{"formula": "HgGa₄Sb₄S", "sg": "R3m", "xc": "WC", "remark": "doubtful: it includes the strain energy of another functional's geometry", "energy of formation [eV/atom]": -0.18}
{"formula": "NaO2Cl", "sg": "Cmcm", "xc": "SevenNet-l3i5 (machine-learned potential)", "remark": "doubtful: it relaxed to a cell whose proportions differ from the given one's by over 8%", "energy of formation [eV/atom]": -0.62, "experimental value": "NaO2Cl (C2/c): formation enthalpy = -306 kJ/mol (298 K)"}
{"formula": "Cd₃Zn₂Se₂Te₃", "sg": "R3m", "xc": "BEEF-vdW", "energy of formation [eV/atom]": -0.52}
{"formula": "RbAgS", "sg": "P4/nmm", "xc": "revTPSS", "energy of formation [eV/atom]": -0.58}
{"formula": "Mo3Ir", "sg": "Pm-3n", "xc": "DFT (LDA)", "energy of formation [eV/atom]": -0.10}
{"formula": "BeAg2SnSe4", "sg": "I-4", "xc": "PET-MAD-S 1.6 (machine-learned potential)", "energy of formation [eV/atom]": -0.46}
{"formula": "YRh₂GeAs", "sg": "I4mm", "xc": "DFT-PBEsol", "energy of formation [eV/atom]": -0.92}
{"formula": "La2PtAuZn4", "sg": "Amm2", "xc": "DFT-r2SCAN", "energy of formation [eV/atom]": -0.66}
{"formula": "SnGe₆S₃Te₄", "sg": "Cm", "xc": "DFT-PBEsol", "energy of formation [eV/atom]": -0.17}
{"formula": "Ca₆HfSe₂S₆", "sg": "Fm-3m", "xc": "MACE-MPA-0 (machine-learned potential)", "energy of formation [eV/atom]": -2.01}
{"formula": "V2Ru3", "sg": "I4/mmm", "xc": "r2SCAN+SOC", "remark": "doubtful: it includes the strain energy of another functional's geometry", "energy of formation [eV/atom]": -0.24}
{"formula": "Y₃InO", "sg": "Pm-3m", "xc": "DFT (LDA)", "energy of formation [eV/atom]": -1.68}
{"formula": "TiOsIrAl", "sg": "F-43m", "xc": "DFT-PBEsol", "energy of formation [eV/atom]": -0.85}
{"formula": "Fr₄ZnP₂", "sg": "R-3m", "xc": "SCAN", "remark": "doubtful: it includes the strain energy of another functional's geometry", "energy of formation [eV/atom]": -0.44}
{"formula": "Cu3AsSeS3", "sg": "R3m", "xc": "DFT-r2SCAN", "energy of formation [eV/atom]": -0.26}
{"formula": "Ni₂CuMg₃", "sg": "P-3m1", "xc": "DFT-PBEsol", "energy of formation [eV/atom]": -0.08}
{"formula": "LiNO₂", "sg": "Imm2", "xc": "RPA@r2SCAN", "energy of formation [eV/atom]": -0.92, "experimental value": "LiNO2 (phase not stated): formation enthalpy = -372.4 kJ/mol, or -0.9649 eV/atom (298 K)"}
{"formula": "MnPd₂PtO₆", "sg": "Cmmm", "xc": "r2SCAN+rVV10", "remark": "doubtful: it includes the strain energy of another functional's geometry", "energy of formation [eV/atom]": -0.98}
{"formula": "YPd₆Ga", "sg": "P4/mmm", "xc": "r2SCAN+rVV10", "remark": "doubtful: it includes the strain energy of another functional's geometry", "energy of formation [eV/atom]": -0.68}
{"formula": "TiVRu₂Si₄", "sg": "P4/mmm", "xc": "optB86b-vdW", "remark": "doubtful: it includes the strain energy of another functional's geometry", "energy of formation [eV/atom]": -0.42}
{"formula": "Mg₄RhCu", "sg": "I422", "xc": "PET-OMat-S (machine-learned potential)", "energy of formation [eV/atom]": -0.28}
{"formula": "WMoRuPt", "sg": "Pmmm", "xc": "r2SCAN+SOC", "energy of formation [eV/atom]": -0.17}
{"formula": "NiNb2O6", "sg": "C2/m", "xc": "vdW-DF", "remark": "doubtful: it includes the strain energy of another functional's geometry", "energy of formation [eV/atom]": -2.36}
{"formula": "NbTa₂", "sg": "Fd-3m", "xc": "SCAN", "energy of formation [eV/atom]": 0.12}